Mg<sub>2</sub>Ni<sub>3</sub>Si in P4<sub>1</sub>32
functional: r²SCAN
magnetization M: 0.00 Bohr magnetons per atom

YFe<sub>5</sub>As in P4/nmm
functional: r²SCAN
remark: the magnetic order is undecided
magnetization M: 1.92 Bohr magnetons per atom

Ba<sub>2</sub>Bi<sub>2</sub>O<sub>5</sub> in Pbam
functional: r²SCAN
magnetization M: 0.00 Bohr magnetons per atom

Hf<sub>6</sub>Zr<sub>7</sub>AsN<sub>12</sub> in P-6m2
functional: r²SCAN
magnetization M: 0.00 Bohr magnetons per atom

Ga<sub>2</sub>SnO<sub>4</sub> in Ama2
functional: r²SCAN
magnetization M: 0.00 Bohr magnetons per atom

FeGe16Si6O44(PO4) in C2
functional: HSEsol
remark: the magnetic order is undecided
magnetization M: 0.07 Bohr magnetons per atom

La<sub>2</sub>NiSi in Amm2
functional: r²SCAN
magnetization M: 0.00 Bohr magnetons per atom

Sc<sub>2</sub>Hf<sub>7</sub>N<sub>10</sub> in C2/m
functional: r²SCAN
magnetization M: 0.00 Bohr magnetons per atom

Cu<sub>2</sub>Ti<sub>5</sub>O<sub>12</sub> in P2/c
functional: r2SCAN+U+rVV10
magnetization M: 0.00 Bohr magnetons per atom

HfAl<sub>2</sub> in Fd-3m
functional: r²SCAN
magnetization M: 0.00 Bohr magnetons per atom

Ba2Ni9B6 in R-3c
functional: r²SCAN
magnetization M: 0.00 Bohr magnetons per atom

Ba<sub>7</sub>I<sub>2</sub>F<sub>12</sub> in P-6
functional: r²SCAN
magnetization M: 0.00 Bohr magnetons per atom

InGaAs2 in Pmn21
functional: r2SCAN+rVV10
magnetization M: 0.00 Bohr magnetons per atom

Sr<sub>2</sub>AgReO<sub>6</sub> in P2<sub>1</sub>/c
functional: r²SCAN
magnetization M: 0.00 Bohr magnetons per atom

Li<sub>4</sub>SrCu<sub>3</sub>F<sub>12</sub> in Im-3
functional: r²SCAN
remark: the magnetic order is undecided
magnetization M: 0.15 Bohr magnetons per atom

Ba<sub>4</sub>Bi<sub>2</sub>RhIrO<sub>10</sub> in P-1
functional: r²SCAN
magnetization M: 0.00 Bohr magnetons per atom

Ag<sub>2</sub>TeF<sub>6</sub> in P4<sub>2</sub>/mnm
functional: r2SCAN+rVV10
magnetization M: 0.00 Bohr magnetons per atom

BaIr<sub>2</sub>As<sub>2</sub> in I4/mmm
functional: r2SCAN+rVV10
magnetization M: 0.00 Bohr magnetons per atom

KBaMg3As3 in No. 129
functional: r2SCAN+rVV10
magnetization M: 0.00 Bohr magnetons per atom

Nd<sub>2</sub>YSbO<sub>7</sub> in C222<sub>1</sub>
functional: GGA-PBEsol
remark: 4f moments left out
magnetization M: 0.00 Bohr magnetons per atom

disodium tellurate (Na<sub>2</sub>TeO<sub>4</sub>) in Pbcn
functional: r²SCAN
magnetization M: 0.00 Bohr magnetons per atom

Ta4Ir5Ga in C2/m
functional: r²SCAN
magnetization M: 0.00 Bohr magnetons per atom

ScAlHf2N2 in P63/mmc
functional: r²SCAN
magnetization M: 0.00 Bohr magnetons per atom

ScTa<sub>2</sub>C<sub>3</sub> in P-3m1
functional: r²SCAN
magnetization M: 0.00 Bohr magnetons per atom

LaCo<sub>2</sub>Si<sub>2</sub> in P2<sub>1</sub>/c
functional: r²SCAN
magnetization M: 0.00 Bohr magnetons per atom

Fe<sub>4</sub>GaGe in P-62m
functional: r²SCAN
magnetization M: 1.54 Bohr magnetons per atom

Pb<sub>2</sub>Lu<sub>17</sub>Ta<sub>5</sub>O<sub>42</sub> in P1
functional: HSEsol
magnetization M: 0.00 Bohr magnetons per atom

Mn<sub>11</sub>GaGe<sub>11</sub>O<sub>33</sub>(BO<sub>3</sub>) in P1
functional: r2SCANh
remark: the magnetic order is undecided
magnetization M: 0.08 Bohr magnetons per atom

CaHf<sub>6</sub>C<sub>5</sub>Bi<sub>2</sub> in R-3m
functional: r²SCAN
remark: the magnetic order is undecided
magnetization M: 0.06 Bohr magnetons per atom

Sc<sub>5</sub>Ir<sub>3</sub> in P6<sub>3</sub>/mcm
functional: GGA-PBEsol
magnetization M: 0.00 Bohr magnetons per atom

Cu<sub>2</sub>ThTi<sub>2</sub>O<sub>7</sub> in C2/m
functional: HSE
magnetization M: 0.00 Bohr magnetons per atom

TiGe<sub>2</sub>F<sub>8</sub> in P2<sub>1</sub>/c
functional: r2SCAN+rVV10
magnetization M: 0.00 Bohr magnetons per atom